formula  space group  case  functional  remark  result
non-polar orthorhombic (Pbcn) Hf0.5Zr0.5O2 with Al on 3.12% of the cation sites and H on 1.56% of the anion sites  -  stress-free, one quasi-random Zr16Hf15AlO63H cell  HSE06 on r2SCAN+rVV10 geometries  not checked against measurements  calculated bandgap (counting any defect levels) 5.87 eV
Rh(EtCp)(CO)2 adsorbed on Rh(111) precovered with 10.2 O per nm²  -  1.57 nm² of surface per periodic cell  r2SCAN+rVV10//rev-vdW-DF2  the same calculation in rev-vdW-DF2 missed its lab check on clean surfaces; it may split as it lands; the slab's lower magnetic state isn't used  adsorption energy penalty vs. the clean surface (positive = weaker binding) 0.73 eV
SiO2 on Si(001) under 1.5% biaxial compression  -  O atom (bonded to 2 Si at 1.64 to 1.68 Å with an angle of 135°; 3.0 Å from the defect's centre; 0.4 Å into the Si from the interface) at a Si vacancy (charge -1; spin moment 1 μB; 2.1 Å into the Si from the interface) in a stack  PBEsol ΔSCF on HSE06 geometries  atoms' shifts narrowly missed their lab check; one small model of the interface; includes this model's interface dipole  initial-state component of the O 1s binding-energy shift, referenced to the average peak position inside the pristine a-SiO2 -0.46 eV; total minus initial-state O 1s BE shift, both measured from the mean line inside the amorphous SiO2 with the defect absent -1.64 eV
c-elemental silicon  -  Pt_Si-Te_Si associate, charge +1, spin 1/2, about Cs symmetry, nucleus: Si with 3 Si at 2.32 to 2.36 Å and 1 Pt at 2.33 Å, 2.33 Å from the atom with the most spin  HSE06  the isotropic part lacks core polarization  ²⁹Si isotropic hf coupling (A_xx + A_yy + A_zz)/3 -92.1 MHz; A_dip(²⁹Si) (A∥ = A_iso + 2A_dip) -23.7 MHz
reaction Ru(C2H5)Cp(CO)2* → Ru(C2H5)(CO)2* + (Cp)* on Ru(10-15) precovered with 8.9 CO per nm²  -  1.69 nm² of surface per periodic cell  harmonic transition-state theory on optB88-vdW//rev-vdW-DF2  the same calculation in rev-vdW-DF2 missed its lab check on clean surfaces' barriers; the barrier may be far too high, as the path may not begin at the reactant's lowest pose; DFT didn't follow the whole path; may be too fast, as any rise to the separated fragments isn't counted  log10 k_f(200 °C) in s⁻¹ -1.1; log10 k_f(300 °C) in s⁻¹ 1.4; log10 k_f(400 °C) in s⁻¹ 3.2
OH-terminated α-cristobalite SiO2(101) with 4.9 single Si-OH groups per nm²  -  band of the rock of CH3 bonded to Si (mixed with the antisymmetric Si-C stretch of CH3 bonded to Si; the 2nd highest in wavenumber of 3 such; 2 modes per cell) at the reacting site before the step O-SiMe3* + ZnEt2 → O-ZnEt* + SiMe3Et (earlier: SiMe3(NMe2) binds at O-H and loses NMe2 as HNMe2), cell covering 1.6 square nanometres  PBEsol  such values missed their lab check in r2SCAN+rVV10  intensity-weighted centroid of the harmonic frequencies 740 cm-1
the product complex of the gas-phase protolysis Ir(hfac)(CO)2 + CH3OH → Ir(CH3O)(CO)2 + Hhfac  -  singlet; Hhfac: hexafluoroacetylacetone (enol), hfac: hexafluoroacetylacetonate  ωB97M-V//ωB97X-D3(BJ)  not checked against measurements  H_rel (298 K, separated reactants as zero) 75.1 kJ mol⁻¹
amorphous In-Ga-Zn-O (In:Ga:Zn = 5:1:6)  -  Zn atom (bonded to 3 O at 1.88 to 1.89 Å), melt-quench model no. 5, without defects  r2SCAN with semicore states  such values missed their lab check; a learned potential made the glass  ⁶⁷Zn quadrupolar coupling constant C_Q 59.8 MHz
ordered Mg0.25Zn0.75Se  P-43m  Ta_Zn center, ordered structure, atoms exchanged with the bulk elements  rev-vdW-DF2 with HSE06 band edges  not checked against measurements  E_form (E_F at midgap) 2.55 eV; energetically most favorable charge state, Fermi level halfway between VBM and CBM 2 e
zinc-blende gallium(III) arsenide  -  vanadium atom occupying a gallium lattice site, charge -1, spin 3/2, about C3v symmetry, nucleus: V with 4 As at 2.50 to 2.51 Å, part of the defect and with the most spin  PBEsol on HSE06 geometries  transition-metal guests' couplings missed their lab check; the orbital term is left out, and may be large  isotropic ⁵¹V hyperfine coupling constant -38.9 MHz; vanadium-51 axial hyperfine parameter b (with A∥ = a + 2b) 7.43 MHz
SiH3SiHSiH3 at Si-terminated WSi2(112) (tetragonal polymorph) precovered by 4.8 CH3 per nm²  -  1.24 nm² of surface per periodic cell  rev-vdW-DF2  the layer rearranges into a higher form than its reference, and a lower one may exist  net atoms-in-molecules (AIM) charge of the adsorbate -0.07 e; adsorption-induced work function shift Δφ 0.25 eV; harmonic ν_max of the adsorbate 2152 cm-1
gaseous RuF(OH)  -  name: fluoro(hydroxo)ruthenium  binary-encounter-Bethe (BEB) theory on G0W0 levels//ωB97X-D3(BJ)  not checked against measurements  maximum total ionisation cross section by electron impact 9.00 Å²; electron kinetic energy at the ionisation cross-section peak (E_peak) 91 eV